When a neutral Al-on-Ta antisite in HfTaAl4 (space group F-43m) (24-atom cell) is calculated with r²SCAN-L, the density of states within about 0.4 eV of the Fermi level is 0.455 states/eV per atom.
When the point defect Pb$_{\mathrm{Sb}}$ in ZrSbSe (space group #12) (1-in-10 replacement) is calculated with r²SCAN+SOC, the density of states within about 0.4 eV of the Fermi level is 0.209 states/eV per atom.
When the point defect V$_{\mathrm{Cu}}^{×}$ (next to 3 Al, 1 Co, 3 Cu and 4 Hf) in Al$_{2}$Cu$_{3}$CoHf$_{2}$ (space group #156) (periodic cell with 32 atoms) is calculated with r²SCAN+SOC, the density of states within about 0.4 eV of the Fermi level is 0.515 states/eV per atom.
When W substituting for Ta (16-fold site) in Ta3Nb3Co7 (space group R3m) (1 in 12) is calculated with r2SCAN, the density of states within about 0.4 eV of the Fermi level is 1.138 states/eV per atom.
When AgPdS$_{4}$ (space group #13) is calculated with PBEsol, the density of states within about 0.4 eV of the Fermi level is 0.502 states/eV per atom.
We ran rev-vdW-DF2 on Cr$_{2}$PdTe$_{4}$ (space group #141) and found that its density of states within about 0.4 eV of the Fermi level is 0.532 states/eV per atom, its spin polarisation near the Fermi level is 20.22 % and its largest spin moment on one atom is 2.860 μB.
When Si substituting for Ga (11-fold site) in Mg7Ga4 (space group P-6m2) (1 in 12) is calculated with HSE06, the density of states within about 0.4 eV of the Fermi level is 0.258 states/eV per atom.
We ran PBEsol on the point defect Hf$_{\mathrm{Al}}^{×}$ (site 2 of 2) in Al$_{3}$Au$_{2}$IrZrHf$_{2}$ (space group #38) (periodic cell with 36 atoms) and found that its density of states within about 0.4 eV of the Fermi level is 0.519 states/eV per atom.
We ran HSE06 on Ag substituting for Rh in Ca2RhNiGe2 (space group P-4m2) (1 in 4) and found that its density of states within about 0.4 eV of the Fermi level is 0.537 states/eV per atom.
When Bi$_{3}$Ba$_{5}$ (space group #193) is calculated with HSE06, the density of states within about 0.4 eV of the Fermi level is 0.325 states/eV per atom.
When RhTi$_{2}$ (space group #139) is calculated with LDA, the density of states within about 0.4 eV of the Fermi level is 0.677 states/eV per atom.
We ran mBEEF on Pd$_{4}$La$_{2}$As$_{3}$Te (space group #115) and found that its density of states within about 0.4 eV of the Fermi level is 0.452 states/eV per atom.